DFT results

rutile (titanium dioxide), Ta-for-Ti substitution (TaTi), charge 0, spin 1/2, about C2v symmetry, nucleus: Ti with 6 O at 1.92 to 2.00 Å, 3.56 Å from the atom with the most spin, mean of 2 alike by r²SCAN on HSE06 geometries (remark: hardly checked against measurements for such a metal; the defect's images may have set the spin's place; much of the isotropic part may be the PAW potential's error; the orbital term is left out, and may be large; in a test radical the isotropic part was over 25% off the all-electron value) -> isotropic ⁴⁷Ti hyperfine coupling a -1.75 MHz
tetragonal strontium titanate (I4/mcm), Ru-for-Ti substitution (RuTi), charge -1, spin 1/2, about C4h symmetry, nucleus: Ti with 6 O at 1.90 to 1.99 Å, 3.88 Å from the atom with the most spin, mean of 4 alike by r²SCAN on HSE06 geometries (remark: hardly checked against measurements for such a metal; some of the distortion may be the host's own; in a test radical the isotropic part was over 25% off the all-electron value) -> isotropic ⁴⁷Ti hyperfine coupling a 0.83 MHz, axial ⁴⁷Ti hyperfine coupling b (A∥ = a + 2b) 0.28 MHz